First-principles data

Formula & Case & Theory & Remark & Zero-point correction to the forward barrier (with hydrogen) [eV] & Zero-point correction to the forward barrier (with deuterium) [eV] & Zero-point correction to the reverse barrier (with hydrogen) [eV] & Zero-point correction to the reverse barrier (with deuterium) [eV] & Zero-point correction to the reaction energy (with hydrogen) [eV] & Zero-point correction to the reaction energy (with deuterium) [eV] \\
\hline
threefold-coordinated Si with two C and one N neighbours and an unpaired dangling bond, near the nitrided SiO2/4H-SiC(11-20) interface & 0.6 Å into the 4H-SiC from interface 2, total charge 0, reaction: Si-H + H′2 → Si-H′ + HH′ & r2SCAN & one path at one site in one model; only H's modes are counted; the same calculation in HSE06 missed its lab check & -0.042 & -0.030 & 0.018 & 0.013 & -0.060 & -0.042 \\
a Si dangling bond (backed by two Si and one O) near the interface of HfO2/SiO2 on Si(001) & 0.5 Å into the Si from interface 4, the lower (001) face of Si against SiO2, total charge -1, reaction: Si-H + H in a bond of the channel → bare Si + H2 & r2SCAN & one path at one site in one model; the bonds that change differ from those named; the products have a lower arrangement; only H's modes are counted; the same calculation in HSE06 missed its lab check & -0.129 & -0.092 & -0.053 & -0.037 & -0.077 & -0.054 \\
SiO2 on Si(001) (model 3) & Si dangling bond (backed by three Si, a model of the Pb1 centre) near the interface, 1.0 Å into the Si from interface 1, total charge +1, reaction: Si-H → bare Si + H in a nearby bond & r2SCAN & one path at one site in one model; only H's modes are counted; the same calculation in HSE06 missed its lab check & -0.068 & -0.048 & -0.050 & -0.035 & -0.018 & -0.013 \\
gallium dangling bond back-bonded to three nitrogen atoms near the interface of HfO2 with the (0001) surface of GaN & 0.7 Å into the GaN from interface 1, the Ga face, (0001), of GaN against HfO2, total charge 0, reaction: Ga• + H2 → Ga-H + H & r2SCAN & one path at one site in one model; the end was held apart, and is no minimum; the released atom ends up bonded, not free; a doubtful saddle; no saddle lies above both ends; only H's modes are counted; not checked against measurements & -0.109 & -0.077 & 0.000 & 0.000 & -0.109 & -0.077 \\
dangling bond on an As atom back-bonded to one As, one Ga and one In, near the interface between Al2O3 and In0.5Ga0.5As(001) terminated by As & 1.3 Å into the In0.5Ga0.5As from interface 1, the upper As-terminated (001) face of In0.5Ga0.5As against Al2O3, total charge 0, reaction: As-H + HF → As-F + H2 & r2SCAN & one path at one site in one model; an end point may not be fully relaxed; more than one step, with one saddle converged; the path dips below its start; only H's modes are counted, with one too many at the saddle; not checked against measurements & -0.107 & -0.076 & -0.003 & -0.002 & -0.104 & -0.074 \\
an O vacancy near the interface of amorphous HfO2 on amorphous InGaZnO4 & 6.7 Å into the amorphous InGaZnO4 from interface 2, total charge +2, reaction: H in the O vacancy + H on a nearby anion → the vacancy + H2 & r2SCAN & one path at one site in one model; the H2 is bound to the site; the end is hardly a minimum; the reactants have a lower arrangement; only H's modes are counted; not checked against measurements & -0.109 & -0.077 & -0.027 & -0.019 & -0.082 & -0.058 \\
near-interface N dangling bond back-bonded to two Si for Si3N4 on Si(001) & 1.6 Å into the amorphous Si3N4 from interface 1, total charge +1, reaction: N-H + H in a bond of the channel → bare N + H2 & r2SCAN & one path at one site in one model; only H's modes are counted; not checked against measurements & -0.134 & -0.095 & -0.047 & -0.033 & -0.087 & -0.062 \\
regular In-O bond near the a-Al2O3/a-In3GaZn2O8 interface & 1.7 Å into the amorphous In3GaZn2O8 from interface 1, total charge 0, reaction: among the atoms of In-O + HF, a step that breaks In-O, Zn-O, O-Al and O-H and forms Ga-F, In-O, In-O and O-H & r2SCAN & one path at one site in one model; a more direct path may be much lower; only H's modes are counted; not checked against measurements & -0.053 & -0.037 & -0.078 & -0.055 & 0.025 & 0.018 \\
an O vacancy near the interface of amorphous ZrO2 on amorphous SiO2 & 2.7 Å into the amorphous ZrO2 from interface 1, total charge +1, reaction: H in the O vacancy → the vacancy + H on a nearby anion & r2SCAN & one path at one site in one model; the products have a lower arrangement; only H's modes are counted; not checked against measurements & 0.052 & 0.037 & -0.055 & -0.039 & 0.107 & 0.076 \\
regular As-As bond near the Al2O3/As-terminated GaAs(001) interface & 1.0 Å into the GaAs from interface 1, the upper As-terminated (001) face of GaAs against Al2O3, total charge 0, reaction: As-As + H2O → As-OH + H-As & r2SCAN & one path at one site in one model; an end point may not be fully relaxed; more than one step, with one saddle converged; only H's modes are counted, with one too many at the saddle; not checked against measurements & -0.096 & -0.068 & -0.002 & -0.001 & -0.094 & -0.066 \\
regular network O atom close to the interface of amorphous HfO2 on amorphous InGaZn4O7 & 0.2 Å into the amorphous HfO2 from interface 1, total charge +1, reaction: O-H → H on another O, sought towards the channel's middle & r2SCAN & one path at one site in one model; only H's modes are counted; not checked against measurements & -0.140 & -0.099 & -0.148 & -0.105 & 0.008 & 0.006 \\
an O vacancy near the interface of orthorhombic Hf0.5Zr0.5O2(100) on amorphous SiO2 & 0.7 Å into the orthorhombic Hf0.5Zr0.5O2 from interface 1, total charge +1, reaction: H in the O vacancy → the vacancy + H on a nearby anion & r2SCAN & one path at one site in one model; only H's modes are counted; not checked against measurements & 0.032 & 0.022 & -0.071 & -0.051 & 0.103 & 0.073 \\